Within ωB97M(2) with measured sublimation enthalpies and rev-vdW-DF2's formation energy of the solid, the reaction 5 TiI4(g) + 30 SiH2Cl2(g) → Ti5Si3(s) + 20 SiCl3I(g) + 16 H2(g) + 7 SiH4(g) (remark: the same calculation in ωB97M-V missed its lab check) is found to have a ΔH_298K for the reaction of 1.79 eV.
Within CCSD(T) with measured sublimation enthalpies and rev-vdW-DF2's formation energy of the solid, the overall reaction W(C6H6)2 (g) + 2SiCl4 (g) + 4H2 (g) → WSi2 (s) + 2C6H6 (g) + 8HCl (g) is found to have a ΔH_298K for the reaction of 2.51 eV.
the reaction Ni(Me-amd)2(g) + SiH4(g) → Ni(s) + [CH3][N]1[SiH]2[N]([CH3])[C]12[CH3](g) + C2H6(g) + 2 CH2NH(g) (Me-amd: N,N'-dimethylacetamidinate) was studied in ωB97M-V with measured sublimation enthalpies (remark: this method missed its lab check), where its ΔH_298K for the reaction equals 0.12 eV.
the deposition of solid W from WF6 vapor and 3/2 equiv of gaseous (CH3)3CNH2 with 9/8 CH3C(CH2)CH3, 3/2 HCN and 6 HF as gas-phase byproducts was studied in ωB97M(2) with measured sublimation enthalpies (remark: the same calculation in ωB97M-V missed its lab check), where its ΔH_298K for the reaction equals 6.11 eV.
Within ωB97M(2) with measured sublimation enthalpies, the reaction Co(Me-amd)2(g) + 7 CH3CH(CH3)OH(g) → Co(s) + 7 CH3C(CH3)O(g) + 2 N2(g) + 8 CH4(g) (Me-amd: N,N'-dimethylacetamidinate) (remark: the same calculation in ωB97M-V missed its lab check) is found to have a ΔH_298K for the reaction of -3.55 eV.
the reaction 2 Ni(Me-amd)2(g) + SiH3CH3(g) → Ni2Si(s) + 4 CH3NC(CH3)NCH2(g) + 7/2 H2(g) + CH3(g) (Me-amd: N,N'-dimethylacetamidinate) was studied in CCSD(T) with measured sublimation enthalpies and rev-vdW-DF2's formation energy of the solid, where its ΔH_298K for the reaction equals 3.87 eV.
the reaction Al(CH3)3(g) + 1/4 [CuCl]4(g) → Cu(s) + Al(CH3)2Cl(g) + CH3(g) was studied in CCSD(T) with measured sublimation enthalpies, where its ΔH_298K for the reaction equals 0.69 eV.
the reaction Ti(N(CH3)2)3Cp(g) + 1/3 Si3H8(g) → TiSi(s) + 3 CH3NCH2(g) + 5/2 C2H4(g) + 1/3 H2(g) was studied in ωB97M(2) with measured sublimation enthalpies and rev-vdW-DF2's formation energy of the solid (remark: the same calculation in ωB97M-V missed its lab check), where its ΔH_298K for the reaction equals 3.53 eV.
the reaction Rh(hfac)(CO)2(g) + 5/3 O3(g) → Rh(s) + 5/2 CF2O(g) + 2 CO2(g) + 5/2 CO(g) + HF(g) (hfac: hexafluoroacetylacetonate) was studied in CCSD(T) with measured sublimation enthalpies, where its ΔH_298K for the reaction equals -12.74 eV.
Within CCSD(T) with measured sublimation enthalpies and rev-vdW-DF2's formation energy of the solid, the overall reaction 5 MoF6(g) + 13 SiH3CH3(g) → Mo5Si3(s) + 10 SiF3CH3(g) + 18 H2(g) + 3 CH4(g) is found to have a ΔH_298K for the reaction of -53.10 eV.
Within CCSD(T) with measured sublimation enthalpies and rev-vdW-DF2's formation energy of the solid, the reaction Sc(N(CH3)2)3(g) + 3 Al(CH3)3(g) + 3 H2(g) → Al3Sc(s) + 3 HCN(g) + 12 CH4(g) is found to have a ΔH_298K for the reaction of -3.70 eV.
Within CCSD(T) with measured sublimation enthalpies, the reaction MoO2(acac)2(g) + 2 O2(g) → Mo(s) + 10 CO(g) + 7 H2(g) (acac: acetylacetonate) is found to have a ΔH_298K for the reaction of 0.90 eV.
CoH(PF3)4(g) + 4 SiH3Cl(g) -> CoSi2(s) + 4 PF3(g) + 2 SiCl2(g) + 13/2 H2(g) was studied in ωB97M-V with measured sublimation enthalpies and rev-vdW-DF2's formation energy of the solid (remark: this method missed its lab check), where its ΔH_298K for the reaction equals 1.84 eV.
Within ωB97M(2) with measured sublimation enthalpies and rev-vdW-DF2's formation energy of the solid, the reaction Sc(N(CH3)2)3(g) + SiH3N(CH3)2(g) → ScSi(s) + 4 CH3NCH2(g) + 7/2 H2(g) (remark: the same calculation in ωB97M-V missed its lab check) is found to have a ΔH_298K for the reaction of 3.52 eV.
the reaction of gaseous Ti(C6H6)2 with 2 SiH3Cl(g) to give solid TiSi2, 2 C6H6(g), 2 H2(g) and 2 HCl(g) was studied in ωB97M(2) with measured sublimation enthalpies and rev-vdW-DF2's formation energy of the solid (remark: the same calculation in ωB97M-V missed its lab check), where its ΔH_298K for the reaction equals -0.60 eV.
the reaction Cu(hfac)(cod)(g) + 7/6 [AlH(CH3)2]3(g) → CuAl2(s) + Al(hfac)(CH3)2(g) + 1/2 Al(CH3)3(g) + cod(g) + 7/2 CH4(g) (cod: 1,5-cyclooctadiene, hfac: hexafluoroacetylacetonate) was studied in ωB97M(2) with measured sublimation enthalpies and rev-vdW-DF2's formation energy of the solid (remark: the same calculation in ωB97M-V missed its lab check), where its ΔH_298K for the reaction equals -2.68 eV.
5 Ti(N(CH3)2)4(g) + 4 SiCl4(g) → Ti5Si4(s) + 20 CH3NCH2(g) + 2 H2(g) + 16 HCl(g) was studied in ωB97M-V with measured sublimation enthalpies and rev-vdW-DF2's formation energy of the solid (remark: this method missed its lab check), where its ΔH_298K for the reaction equals 31.70 eV.
the reaction 11/2 Al(N(CH3)2)3(g) + Ni(CH2CHCH2)Cp(g) → NiAl3(s) + 5/2 AlCp(g) + 12 CH3NCH2(g) + 9/2 HCN(g) + 16 H2(g) was studied in ωB97M-V with measured sublimation enthalpies and rev-vdW-DF2's formation energy of the solid (remark: this method missed its lab check), where its ΔH_298K for the reaction equals 26.51 eV.
Within ωB97M(2) with measured sublimation enthalpies, the reaction Ir(hfac)(CO)2(g) + CH3CH2I(g) + 3/2 H2(g) → Ir(s) + 2 CF3CHO(g) + C2H2(g) + 2 CO(g) + CH4(g) + HI(g) (hfac: hexafluoroacetylacetonate) (remark: the same calculation in ωB97M-V missed its lab check) is found to have a ΔH_298K for the reaction of 3.80 eV.